First-principles data

Q: What does r2SCAN give for NbO₄Sb₄Ta₃ in P1?
A: The computed band gap is 0.00 eV.

Task: estimate the r2SCAN result for Pb₃S₈Sn in R3̄.
Answer: volume 27.3 Å³/atom